Simulation summary

Task: estimate the PBEsol+SOC result for CeTiGe (space group I4/mmm, #139).
Answer: DOS near E_F (about ±0.2 eV) 2.872 states/eV per atom, maximum spin magnetic moment on a single atom 0.557 μ_B and magnitude of the largest atomic orbital magnetic moment 0.318 μ_B

Q: What does r2SCAN+D3(BJ) give for alpha-CV2(001) (5.0-Å-thick slab)?
A: The DOS near E_F (about ±0.2 eV) is 0.623 states/eV per atom.

Q: What does HISS give for a (110)-oriented film of PtCuAl (approximately 8 Å thick, with Ag on the outermost Cu sites)?
A: The DOS near E_F (about ±0.2 eV) is 0.299 states/eV per atom.

Q: What does HSE06 hybrid DFT give for the (100) surface of Ta2Mo9 (space group P-1) (15.5 Å film)?
A: The DOS near E_F (about ±0.2 eV) is 0.605 states/eV per atom.

Q: What does DFT-LDA give for an atomically thin sheet of ScIBr (space group P21/m, #11) (1 monolayer) (remark: doubtful: the cells may differ in a second way, such as a distortion that only some of them made, so their differences needn't come from the stated change)?
A: The DOS near E_F (about ±0.2 eV) is 0.755 states/eV per atom.

Task: estimate the DFT (PBEsol) result for AuBi(10-10) (space group P63/mmc, #194) (7.9-Å-thick slab) (remark: doubtful).
Answer: DOS near E_F (about ±0.2 eV) 0.358 states/eV per atom

Task: estimate the HSE12s result for the (100) surface of IrB2 (space group Pmmn) (7.8 Å film).
Answer: DOS near E_F (about ±0.2 eV) 0.167 states/eV per atom

Q: What does DFT (PBEsol) give for Hf2CBi(11-20) (space group P63/mmc, #194) (3.4-Å-thick slab)?
A: The DOS near E_F (about ±0.2 eV) is 0.394 states/eV per atom.